Computed values

With r²SCAN+rVV10 on rescaled rev-vdW-DF2 geometries, we obtain for one Mo-for-Al substitution 2.9 Å deep in NiAl(100) with Al termination (remark: the same calculation in rev-vdW-DF2 missed its lab check on pure metals) a solute segregation energy (zero at the corresponding site 5.7 Å deep, negative where this site is more stable) of -0.17 eV.
Calculations on Ni on Ti's site at the top of the slip by 1/3[-12-10] on (10-10) in Ti (P63/mmc) with RPBE on r²SCAN geometries (remark: not checked against measurements) yield an E_seg at the site nearest the fault plane, negative for binding of 0.063 eV and a segregation energy at the lowest-energy site near the fault (negative = bound) of -0.410 eV.